{"formula": "AuPt₂Ca₃", "sg": "P4/mmm, #123", "xc": "r²SCAN", "Ca–Pt nearest-neighbor distance [Å]": 2.99, "Ca–Au nearest-neighbor distance [Å]": 3.13}
{"formula": "AuAg₂Cu", "sg": "I4/mmm, #139", "xc": "r²SCAN", "Cu–Au nearest-neighbor distance [Å]": 2.66, "Cu–Ag nearest-neighbor distance [Å]": 2.69, "minimum Ag–Ag interatomic distance [Å]": 2.89}
{"formula": "magnesium hexafluorotitanate", "sg": "R3̄, #148", "xc": "r²SCAN", "Ti–F nearest-neighbor distance [Å]": 1.87, "Mg–F nearest-neighbor distance [Å]": 1.98}
{"formula": "CoNbP", "sg": "P2₁/m, #11", "xc": "r²SCAN", "Co–P nearest-neighbor distance [Å]": 2.24, "Nb–P nearest-neighbor distance [Å]": 2.41}
{"formula": "Cd2ZnAsI3", "sg": "Pm", "xc": "r2SCAN+rVV10", "Zn–As nearest-neighbor distance [Å]": 2.37, "Cd–As nearest-neighbor distance [Å]": 2.54, "Zn–I nearest-neighbor distance [Å]": 2.61, "Cd–I nearest-neighbor distance [Å]": 2.82}
{"formula": "Rb3(B12H12)At", "sg": "R-3m", "xc": "r²SCAN", "B–H nearest-neighbor distance [Å]": 1.20, "Rb–H nearest-neighbor distance [Å]": 3.06, "H–At nearest-neighbor distance [Å]": 3.51}
{"formula": "AgCuInF6", "sg": "C2/c", "xc": "r²SCAN", "Cu–F nearest-neighbor distance [Å]": 1.93, "In–F nearest-neighbor distance [Å]": 2.05, "Ag–F nearest-neighbor distance [Å]": 2.34}
{"formula": "FeCuAg₂F₇", "sg": "C2/c, #15", "xc": "r2SCAN+U", "Cu–F nearest-neighbor distance [Å]": 1.90, "Fe–F nearest-neighbor distance [Å]": 1.90, "Ag–F nearest-neighbor distance [Å]": 2.31}
{"formula": "Ga₆La", "sg": "P4/nbm, #125", "xc": "r²SCAN", "minimum Ga–Ga interatomic distance [Å]": 2.45, "La–Ga nearest-neighbor distance [Å]": 3.28}
{"formula": "Y2ScAlO", "sg": "P4/mmm", "xc": "r²SCAN", "Sc–O nearest-neighbor distance [Å]": 2.18, "Y–O nearest-neighbor distance [Å]": 2.38, "Y–Al nearest-neighbor distance [Å]": 3.22}
{"formula": "ScAg₂Cs₃F₉", "sg": "P3̄m1, #164", "xc": "r²SCAN", "Sc–F nearest-neighbor distance [Å]": 2.03, "Ag–F nearest-neighbor distance [Å]": 2.25, "Cs–F nearest-neighbor distance [Å]": 3.07}
{"formula": "EuCsAsS₃", "sg": "P2₁/c, #14", "xc": "r2SCAN+rVV10", "As–S nearest-neighbor distance [Å]": 2.24, "Eu–S nearest-neighbor distance [Å]": 2.93, "Cs–S nearest-neighbor distance [Å]": 3.48}
{"formula": "Ru₅Ta₃", "sg": "Pbam, #55", "xc": "r²SCAN", "Ta–Ru nearest-neighbor distance [Å]": 2.57}
{"formula": "SnBa₅S₆", "sg": "C2/m, #12", "xc": "r2SCAN+rVV10", "Sn–S nearest-neighbor distance [Å]": 3.06, "Ba–S nearest-neighbor distance [Å]": 3.14}
{"formula": "Nb₃SeCl₇", "sg": "P3m1, #156", "xc": "r2SCAN+rVV10", "Nb–Cl nearest-neighbor distance [Å]": 2.42, "Nb–Se nearest-neighbor distance [Å]": 2.51}
{"formula": "MoK₂Cl₂F₄", "sg": "C2/m, #12", "xc": "r2SCAN+U", "Mo–F nearest-neighbor distance [Å]": 1.94, "Mo–Cl nearest-neighbor distance [Å]": 2.44, "K–F nearest-neighbor distance [Å]": 2.69}
{"formula": "V₂TaScO₆", "sg": "R3, #146", "xc": "r2SCAN+U", "Ta–O nearest-neighbor distance [Å]": 1.95, "Sc–O nearest-neighbor distance [Å]": 2.04, "V–O nearest-neighbor distance [Å]": 2.10}
{"formula": "TiCuAl2", "sg": "P4/mmm", "xc": "r²SCAN", "Cu–Al nearest-neighbor distance [Å]": 2.71, "Ti–Al nearest-neighbor distance [Å]": 2.71}
{"formula": "GaCoNbLi", "sg": "F4̄3m, #216", "xc": "r²SCAN", "Li–Ga nearest-neighbor distance [Å]": 2.55, "Li–Nb nearest-neighbor distance [Å]": 2.55, "Nb–Co nearest-neighbor distance [Å]": 2.55}
{"formula": "AuCu₂Pt", "sg": "P4/mmm, #123", "xc": "r²SCAN", "Cu–Au nearest-neighbor distance [Å]": 2.66, "Pt–Cu nearest-neighbor distance [Å]": 2.66}
{"formula": "Rh₂Sr₃O₉", "sg": "R3̄c, #167", "xc": "r²SCAN", "Rh–O nearest-neighbor distance [Å]": 1.83, "Sr–O nearest-neighbor distance [Å]": 2.73}
{"formula": "Fe₂RaSe₄", "sg": "I4/m, #87", "xc": "r2SCAN+rVV10", "Fe–Se nearest-neighbor distance [Å]": 2.35, "Ra–Se nearest-neighbor distance [Å]": 3.52}
{"formula": "La2Pd3PtAl4", "sg": "P-4m2", "xc": "r²SCAN", "Pd–Al nearest-neighbor distance [Å]": 2.52, "Pt–Al nearest-neighbor distance [Å]": 2.52, "La–Pd nearest-neighbor distance [Å]": 3.34}
{"formula": "Al₃Ti₄Sc₂N₃", "sg": "C2/c, #15", "xc": "r²SCAN", "Ti–N nearest-neighbor distance [Å]": 2.05, "Sc–N nearest-neighbor distance [Å]": 2.24, "minimum Al–Al interatomic distance [Å]": 2.69}